Computed values

1. PbCdSeTe (R3m): PET-MAD-S 1.6 (machine-learned potential) (remark: without LO-TO splitting) highest phonon wavenumber at q = 0 (without LO–TO splitting) 135 cm⁻¹